Computed values

Q: What does WC give for tetragonal Pb2SeS in P4/mmm, No. 123 (remark: doubtful: it includes the strain energy of another functional's geometry)?
A: The E_mix (ref. PbS and PbSe, both Fm-3m) is 13.23 meV per atom.